Relaxed structures from a DFT study of interstitial Au in InAl7N8 (Cm)

They can include metastable forms and reference structures, such as a clean host or a free molecule. Learned potentials proposed many of the starting structures, and made any amorphous part.

A periodic cell (Al28AuIn4N32, charge +1), relaxed in DD-RSH-CAM with forces of up to 0.10 eV/Å left:
65
Lattice="-5.0701 6.3149 5.4776 5.0701 6.3149 -5.4776 -5.1002 6.3149 -5.4806" pbc="T T T"
Al -0.042 11 -8.111
N -0.733 9.414 -7.415
Al -2.613 9.444 -7.311
Al -2.53 12.602 -7.312
N -0.623 12.602 -7.277
Al -2.613 15.76 -7.311
In 0.002 9.355 -5.469
N -3.202 9.512 -5.488
In -5.08 12.602 -5.473
N -2.975 12.602 -5.49
N -3.202 15.692 -5.487
N -2.914 6.287 -5.401
N 2.547 6.287 -5.42
N 2.113 9.397 -5.443
Al -0.021 12.602 -5.437
Al -1.138 6.287 -4.878
Al -2.506 11.039 -4.574
Al -2.506 14.165 -4.574
Al 2.686 7.903 -4.472
N -5.768 10.9 -4.526
N -0.635 11.107 -4.505
N -5.768 14.304 -4.526
N -5.588 8.015 -4.417
Al -2.798 8.062 -4.402
N -5.588 17.189 -4.417
N -0.924 7.937 -4.261
Al -5.114 10.974 -2.811
N -3.131 11.015 -2.763
Al 0.034 10.999 -2.775
Al -5.114 14.23 -2.811
N -3.131 14.189 -2.763
Al -0.026 4.689 -2.654
N 1.902 4.721 -2.729
Al -0.026 7.885 -2.654
N 1.902 7.853 -2.728
N -3.237 4.667 -2.59
Al -5.112 7.89 -2.633
N -3.238 7.907 -2.59
N -5.824 12.602 -2.119
N -0.711 6.287 -1.956
Al -2.321 12.602 -2.006
N -0.499 12.602 -2.029
N -5.803 9.475 -1.936
Al -7.675 12.602 -1.908
Al -2.488 3.098 -1.792
N -0.578 3.091 -1.789
Al -2.611 6.287 -1.781
Al -2.488 9.476 -1.793
N -0.578 9.483 -1.789
Au -4.366 12.603 -0.706
Al -0.014 3.152 0.014
N -3.146 6.287 0.049
Al -0.015 9.423 0.013
In -5.068 9.534 0.01
N -2.957 9.492 0.034
In -0.052 12.602 0.002
Al -2.534 4.695 0.94
Al -2.534 7.879 0.94
N -5.705 7.781 0.973
Al -2.385 10.986 1.005
Al -7.868 10.827 1.075
N -5.994 10.952 1.217
N -3.162 4.69 2.745
Al -5.036 7.89 2.703
N -3.162 7.884 2.744

A periodic cell (Al28AuIn4N32, net moment 1 μB), relaxed in DD-RSH-CAM:
65
Lattice="-5.0701 6.3149 5.4776 5.0701 6.3149 -5.4776 -5.1002 6.3149 -5.4806" pbc="T T T"
Al -0.039 10.992 -8.115
N -0.729 9.404 -7.431
Al -2.605 9.438 -7.335
Al -2.531 12.596 -7.328
N -0.631 12.594 -7.29
Al -2.603 15.764 -7.333
In -0.003 9.278 -5.474
N 2.122 9.39 -5.462
N -3.215 9.519 -5.525
In -5.077 12.597 -5.474
N -2.968 12.598 -5.504
Al -0.01 12.596 -5.457
Al -5.095 15.747 -5.48
N -3.19 15.69 -5.511
N -2.895 6.293 -5.402
Al -1.117 6.338 -4.736
N -5.761 10.879 -4.564
Al -2.485 11.022 -4.597
Al -2.487 14.167 -4.592
N -5.758 14.318 -4.563
Al 2.692 7.87 -4.519
N -0.612 11.088 -4.548
N -5.554 8.01 -4.43
Al -2.877 8.071 -4.405
N -5.556 17.186 -4.422
N -1.046 8.047 -4.156
N 1.913 4.721 -2.758
N 1.915 7.85 -2.752
Al -5.085 10.978 -2.843
N -3.118 10.988 -2.795
Al 0.042 11.003 -2.808
Al -5.096 14.216 -2.84
N -3.12 14.192 -2.791
Al -0.017 4.677 -2.668
N -3.24 4.67 -2.594
Al -5.127 7.887 -2.634
N -3.27 7.893 -2.569
Al -0.02 7.908 -2.649
N -5.783 12.588 -2.272
N -0.509 12.599 -2.093
N -0.702 6.287 -1.974
N -5.799 9.485 -1.954
Al -2.353 12.58 -1.996
Al -7.599 12.599 -1.925
Al -2.484 3.094 -1.817
N -0.572 3.076 -1.81
Al -2.613 6.284 -1.787
Al -2.475 9.464 -1.816
N -0.56 9.505 -1.781
Au -4.397 12.718 -0.599
In -0.048 12.594 -0.052
Al -0.015 3.142 -0.018
N -3.134 6.283 0.04
N -2.953 9.495 0.017
In -5.066 9.582 -0.007
N -2.392 12.58 -0.027
Al -2.524 4.687 0.929
N -5.685 7.794 0.93
Al -2.524 7.881 0.926
Al -2.361 10.995 0.966
Al -7.881 10.837 1.054
N -6.035 10.924 1.245
N -3.154 4.69 2.731
Al -5.03 7.879 2.669
N -3.153 7.879 2.729

A periodic cell (Al28AuIn4N32, charge -1), relaxed in DD-RSH-CAM with forces of up to 0.15 eV/Å left:
65
Lattice="-5.0701 6.3149 5.4776 5.0701 6.3149 -5.4776 -5.1002 6.3149 -5.4806" pbc="T T T"
Al -0.061 10.984 -8.227
N -0.718 9.453 -7.391
Al -2.611 9.451 -7.256
Al -2.491 12.63 -7.289
N -0.585 12.606 -7.329
Au -4.083 15.114 -5.895
N 1.918 6.348 -5.479
N 2.125 9.458 -5.488
N -2.869 12.591 -5.454
Al -0.054 12.557 -5.482
In -5.107 12.764 -5.458
In -5.07 18.789 -5.469
N -2.956 6.271 -5.435
Al 0.012 6.357 -5.42
In 0.022 9.44 -5.445
Al -5.11 9.463 -5.442
N -3.158 9.451 -5.418
Al 2.588 7.886 -4.568
N -5.712 7.937 -4.548
Al -2.529 7.867 -4.521
N -5.74 10.968 -4.527
Al -2.517 11.03 -4.53
N -0.649 11.134 -4.488
Al -2.334 14.157 -4.475
N -0.658 7.774 -4.436
N -5.969 17.253 -4.402
N -6.185 14.118 -4.209
N -3.195 4.69 -2.761
Al -5.08 7.84 -2.81
N -3.214 7.837 -2.754
N 1.99 7.88 -2.77
Al -5.082 11.094 -2.798
N -3.228 11.105 -2.767
Al -0.059 11.047 -2.741
Al -5.158 14.201 -2.71
N -3.174 14.215 -2.735
N 1.885 4.743 -2.613
Al 0 4.762 -2.63
Al -0.071 7.898 -2.63
N -5.568 9.463 -2.104
Al -7.417 9.521 -1.962
Al -2.705 9.481 -1.976
N -0.886 9.545 -2.028
N -0.779 6.278 -1.937
N -0.734 12.59 -1.925
Al -2.517 3.152 -1.842
N -0.61 3.151 -1.805
Al -2.636 6.276 -1.834
Al -7.572 12.607 -1.786
N -5.66 12.601 -1.761
Al -2.61 12.624 -1.831
N -3.227 6.224 -0.017
N -2.961 9.44 0.008
In -5.141 9.482 -0.029
N -7.298 9.581 0.021
Al -1.071 9.338 0.132
Al -2.513 4.728 0.913
Al -7.393 11.11 1.006
Al -2.729 11.135 1.033
N -5.507 7.708 1.064
Al -2.876 7.723 1.091
N -5.489 11.23 1.083
N -3.139 4.746 2.742
Al -5.111 7.849 2.864
N -3.267 7.85 2.942

A periodic cell (Al28AuIn4N32, charge -2, net moment 1 μB), relaxed in DD-RSH-CAM with forces of up to 0.28 eV/Å left:
65
Lattice="-5.0701 6.3149 5.4776 5.0701 6.3149 -5.4776 -5.1002 6.3149 -5.4806" pbc="T T T"
N -1.182 11.193 -9.566
Al -0.055 11.046 -8.14
N -0.706 9.446 -7.389
Al 2.543 9.444 -7.315
Al -2.481 12.611 -7.292
N -0.566 12.663 -7.268
Al -2.631 9.445 -7.231
Au -4.346 15.774 -5.798
N 1.858 6.365 -5.519
N 2.148 9.445 -5.48
N -2.892 12.624 -5.454
Al -0.032 12.585 -5.478
In -5.048 12.949 -5.479
In -5.051 18.57 -5.477
Al -5.089 9.445 -5.45
N -3.137 9.445 -5.407
In 0.037 9.445 -5.415
Al 2.634 7.842 -4.598
N -5.663 7.874 -4.6
N -5.663 11.017 -4.6
N -0.648 7.72 -4.536
Al -2.512 7.852 -4.531
Al -2.512 11.038 -4.531
N -0.647 11.17 -4.535
Al -2.38 14.182 -4.545
N -6.239 14.031 -4.1
N -3.167 4.693 -2.751
Al -5.045 7.832 -2.849
Al 0 7.846 -2.79
N 1.983 7.832 -2.793
Al -0.001 11.042 -2.788
Al -5.046 11.059 -2.849
N -3.168 14.197 -2.753
N -3.178 7.841 -2.746
N -3.178 11.049 -2.747
Al -5.124 14.163 -2.665
Al -0.065 4.739 -2.592
N 1.78 4.728 -2.513
N -0.734 9.443 -2.342
N -5.589 9.446 -2.181
Al -7.447 9.442 -1.996
N -0.738 6.33 -1.937
Al -2.503 9.445 -1.947
N -0.738 12.56 -1.937
N -0.642 3.129 -1.795
Al -2.598 6.294 -1.842
N -5.64 12.545 -1.795
Al -7.554 12.592 -1.813
Al -2.599 12.596 -1.843
N -7.297 9.441 -0.089
In -5.126 9.444 -0.111
N -3.207 6.213 -0.038
N -7.961 12.581 0.024
Al -5.106 12.621 -0.005
N -2.935 9.447 0.054
Al -1.182 9.456 0.747
Al -2.436 4.732 0.88
Al -7.457 11.019 0.931
N -5.478 7.723 1.072
Al -2.936 7.677 1.098
N -5.475 11.167 1.07
Al -2.949 11.218 1.102
N -3.087 4.74 2.686
Al -5.132 7.835 2.884
N -3.285 7.846 2.96

A periodic cell (Al28AuIn4N32, net moment 1 μB), relaxed in DD-RSH-CAM with forces of up to 0.11 eV/Å left:
65
Lattice="-5.0701 6.3149 5.4776 5.0701 6.3149 -5.4776 -5.1002 6.3149 -5.4806" pbc="T T T"
Al -0.058 10.999 -8.094
N -0.732 9.403 -7.412
Al -2.608 9.438 -7.316
Al -2.535 12.605 -7.312
N -0.635 12.606 -7.273
Al -2.61 15.766 -7.318
In -0.002 9.3 -5.462
Al -5.102 9.457 -5.467
N -3.198 9.515 -5.496
In -5.081 12.605 -5.454
N -2.973 12.605 -5.488
N -3.214 15.686 -5.505
N -2.901 6.282 -5.39
N 2.113 9.391 -5.444
Al -0.015 12.605 -5.441
Al -1.125 6.254 -4.739
Al -2.491 11.034 -4.577
Al -2.49 14.179 -4.581
Al 2.707 7.89 -4.495
N -5.764 10.883 -4.547
N -0.619 11.094 -4.531
N -5.765 14.324 -4.547
N -5.556 8.016 -4.406
Al -2.828 8.055 -4.402
N -5.558 17.191 -4.41
N -0.985 7.975 -4.204
Al -5.099 10.985 -2.824
N -3.123 11.008 -2.776
Al 0.035 11.007 -2.792
Al -5.092 14.225 -2.826
N -3.122 14.211 -2.778
N 1.911 4.723 -2.736
N 1.91 7.853 -2.741
N -3.268 4.678 -2.556
Al -0.025 4.671 -2.636
Al -5.116 7.895 -2.619
N -3.249 7.902 -2.572
Al -0.023 7.895 -2.648
N -5.79 12.611 -2.26
N -0.513 12.603 -2.077
N -0.706 6.286 -1.951
Al -2.357 12.617 -1.981
N -5.803 9.485 -1.935
Al -7.607 12.603 -1.914
Al -2.481 3.106 -1.799
N -0.567 3.071 -1.77
Al -2.615 6.288 -1.768
Al -2.486 9.478 -1.799
N -0.574 9.498 -1.789
Au -4.395 12.521 -0.579
Al -0.016 9.432 0.002
N -2.954 9.501 0.032
In -5.077 9.607 0.021
N -2.388 12.617 -0.01
In -0.05 12.606 -0.037
N -3.139 6.29 0.058
Al -2.529 4.691 0.943
N -5.688 7.8 0.946
Al -2.529 7.888 0.945
Al -2.376 11.015 0.978
Al -7.938 10.821 1.088
N -6.106 10.861 1.324
N -3.159 4.693 2.744
Al -5.034 7.886 2.686
N -3.16 7.884 2.745

A periodic cell (Al28AuIn4N32, charge -3), relaxed in DD-RSH-CAM with forces of up to 0.19 eV/Å left:
65
Lattice="-5.0701 6.3149 5.4776 5.0701 6.3149 -5.4776 -5.1002 6.3149 -5.4806" pbc="T T T"
Al -0.054 11.052 -8.287
Al -2.669 9.649 -7.624
N -0.736 9.469 -7.548
Al 2.342 9.396 -7.3
Al -2.508 12.545 -7.287
N -0.579 12.597 -7.275
Al -2.56 15.75 -7.25
N -4.092 10.577 -6.492
In -4.864 6.617 -5.495
In -0.324 9.412 -5.451
In -4.959 12.43 -5.493
Al -5.061 15.765 -5.462
N 1.919 9.443 -5.446
N -2.844 12.699 -5.402
N -3.122 15.702 -5.426
Au -3.147 9.13 -5.311
N -5.582 17.342 -4.622
Al 2.352 7.845 -4.477
N -5.693 14.243 -4.55
Al -2.482 14.215 -4.488
N -0.402 7.596 -4.38
N -6.003 8.003 -4.368
N -5.932 10.925 -4.403
Al -2.323 11.217 -4.417
N -0.462 11.234 -4.384
Al -2.254 7.368 -4.236
N 2.098 4.899 -3.073
Al -5.139 14.178 -2.781
N -3.265 14.156 -2.753
N -3.233 4.682 -2.703
Al -5.141 7.88 -2.734
Al -5.124 10.996 -2.747
N -3.177 11.031 -2.707
Al 0.058 4.648 -2.577
N -3.189 7.761 -2.586
Al 0.054 7.798 -2.623
N 1.908 7.849 -2.59
Al 0.045 11.06 -2.635
N -0.931 3 -1.972
N -0.756 6.277 -1.935
Al -2.465 9.405 -1.906
N -5.739 9.451 -1.897
N -0.702 12.596 -1.921
N -0.55 9.43 -1.841
Al -7.54 12.62 -1.779
N -5.646 12.599 -1.822
Al -2.586 12.64 -1.841
Al -2.607 6.201 -1.727
Al -0.429 3.166 -0.125
N -2.845 9.452 -0.068
N -3.143 12.611 -0.079
Al -5.055 6.333 0.038
In -4.941 9.443 0.035
N -7.838 12.338 0.045
Al -5.035 12.486 0.043
N -3.146 6.281 0.06
Al -2.341 11.111 0.73
Al -2.454 7.853 0.887
Al -2.677 4.693 1.013
N -5.677 7.781 1.014
Al -7.532 10.857 1.022
N -5.655 11.053 1.097
N -3.142 7.88 2.673
Al -5.098 7.849 2.784
N -3.148 4.723 2.864

A periodic cell (Al28AuIn4N32, charge +3, net moment 2 μB), relaxed in DD-RSH-CAM with forces of up to 0.10 eV/Å left:
65
Lattice="-5.0701 6.3149 5.4776 5.0701 6.3149 -5.4776 -5.1002 6.3149 -5.4806" pbc="T T T"
Al -1.031 11.132 -8.173
N -0.913 9.472 -7.362
Al -2.615 15.787 -7.356
N -0.7 12.684 -7.279
Al -2.99 9.472 -7.209
Al -2.617 12.809 -7.226
Al -0.005 6.358 -5.491
N 1.927 6.359 -5.504
In 0.072 9.472 -5.505
N 2.185 9.471 -5.489
Al -0.005 12.585 -5.49
In -5.077 6.297 -5.434
N -2.983 6.281 -5.426
N -3.148 9.472 -5.357
In -5.077 12.646 -5.434
N -2.983 12.662 -5.426
N -3.142 15.786 -5.422
Al -5.045 9.472 -5.312
Al -2.372 14.179 -4.556
N -0.646 7.796 -4.511
Al -2.515 7.876 -4.511
Al 2.561 7.901 -4.529
N -5.743 7.983 -4.46
N -5.743 10.96 -4.46
Al -2.516 11.067 -4.511
N -0.646 11.148 -4.51
N -5.851 14.344 -4.51
N -5.851 17.229 -4.51
Au -4.24 15.786 -3.234
Al -0.03 7.897 -2.77
Al -0.03 11.046 -2.77
N -2.7 4.646 -2.701
Al 0.052 4.826 -2.749
N 2.055 4.822 -2.729
Al -5.1 7.897 -2.729
N -3.184 7.874 -2.719
N 1.865 7.924 -2.739
Al -5.1 11.046 -2.729
N -3.184 11.069 -2.719
Al -6.101 14.127 -2.695
N -2.699 14.297 -2.701
N -5.811 9.472 -2.002
N -0.64 6.34 -1.942
Al -2.534 9.472 -1.894
N -0.622 9.472 -1.88
N -0.64 12.603 -1.942
N -0.196 3.157 -1.78
Al -2.543 6.322 -1.829
N -5.771 12.574 -1.802
Al -2.543 12.621 -1.829
Al -2.111 3.157 -1.701
Al -7.687 12.449 -1.748
In -5.086 9.472 -0.078
N -2.999 9.472 -0.073
Al -0.136 9.472 -0.094
N -3.143 6.27 -0.026
Al -2.652 7.881 0.796
Al -2.652 11.062 0.796
Al -2.509 4.727 0.948
Al -7.442 11.079 0.921
N -5.582 7.762 0.973
N -5.582 11.181 0.973
N -3.205 4.705 2.738
Al -5.018 7.803 2.729
N -3.015 7.807 2.749

A periodic cell (Al28AuIn4N32, net moment 1 μB), relaxed in HSE06 with forces of up to 0.10 eV/Å left:
65
Lattice="-5.0701 6.3149 5.4776 5.0701 6.3149 -5.4776 -5.1002 6.3149 -5.4806" pbc="T T T"
Al -0.035 11.053 -8.127
N -0.718 9.443 -7.429
Al -2.502 12.635 -7.281
N -0.59 12.656 -7.269
Al -2.627 9.446 -7.246
Au -4.409 15.679 -6.054
Al -0.019 6.301 -5.467
N 1.884 6.358 -5.499
In 0.008 9.447 -5.452
N 2.113 9.447 -5.487
Al -0.034 12.588 -5.479
In -5.088 12.773 -5.458
In -5.083 18.765 -5.465
Al -5.097 9.448 -5.444
N -3.153 9.447 -5.421
N -2.968 12.658 -5.447
Al 2.596 7.874 -4.579
N -0.68 7.73 -4.544
N -5.7 7.932 -4.538
Al -2.547 7.851 -4.536
N -5.699 10.961 -4.539
Al -2.548 11.043 -4.534
N -0.682 11.163 -4.543
Al -2.393 14.174 -4.501
N -6.129 14.007 -4.151
N -6.075 17.455 -4.203
Al -5.05 7.847 -2.796
Al -0.008 7.828 -2.819
N 1.963 7.848 -2.779
Al -5.049 11.045 -2.796
Al -0.001 11.067 -2.821
N -3.175 4.696 -2.744
N -3.173 7.853 -2.734
N -3.173 11.039 -2.732
N -3.174 14.195 -2.739
Al -0.031 4.735 -2.612
N 1.837 4.742 -2.568
Al -5.107 14.142 -2.637
N -0.698 9.454 -2.238
N -5.599 9.446 -2.081
Al -7.447 9.46 -1.989
N -0.717 6.329 -1.931
Al -2.522 9.446 -1.905
N -0.716 12.559 -1.931
Al -2.522 3.133 -1.835
N -0.622 3.134 -1.792
Al -2.595 6.294 -1.839
N -5.652 12.542 -1.772
Al -7.566 12.58 -1.803
Al -2.593 12.595 -1.837
N -3.203 6.213 -0.031
In -5.13 9.448 -0.044
N -7.482 9.46 -0.015
N -8.042 12.549 0.031
N -2.889 9.439 0.089
Al -1.109 9.409 0.75
Al -2.473 4.711 0.894
Al -7.449 11.048 0.982
N -5.542 7.723 1.069
Al -2.864 7.663 1.089
N -5.538 11.17 1.074
Al -2.822 11.212 1.076
N -3.105 4.743 2.695
Al -5.115 7.845 2.867
N -3.253 7.838 2.927
